Computed values

At the rev-vdW-DF2 level, a parallel bilayer of WSi2N4 midway between AbBcBbA BcCaCcB and AbBcBbA CaAbAaC stacking (sites lettered from the bottom, anions in capitals, in an applied vertical field D/ε0, positive upward, atoms held fixed) (remark: not checked against measurements) shows an energy relative to AbBcBbA BcCaCcB stacking at 2 V/nm of 12.72 meV per unit cell.